Simulation summary

LAK with a full core hole on r²SCAN geometries predicts that the O atom (of those within 4 Å) whose 1s level changes most at an O vacancy (charge 0) in amorphous In-Ga oxide (In:Ga = 2:1) (remark: such values missed their lab check; a learned potential made the glass; some sites may ionize in a larger cell; some sites aren't minima in HSE06; some sites include a lasting rearrangement of the glass) has a 1σ dispersion of the change in X-ray absorption centroid position at the oxygen K edge over 29 sites of 0.16 eV, a mean O K-edge XAS centroid shift for the 4 sites bonded to 2 In and 1 Ga, relative to the same atom in the defect-free structure of -0.01 eV, a mean O K-edge XAS centroid shift for the 6 sites bonded to 2 In and 2 Ga, relative to the same atom in the defect-free structure of -0.08 eV, a mean O K-edge XAS centroid shift for the 8 sites bonded to 3 In and 1 Ga, relative to the same atom in the defect-free structure of -0.08 eV, a shift of the O K-edge absorption centroid relative to the same atom without the defect, mean over the 3 sites bonded to 4 In of -0.14 eV and a mean O K-edge XAS centroid shift for the 5 sites bonded to 1 In and 2 Ga, relative to the same atom in the defect-free structure of -0.15 eV.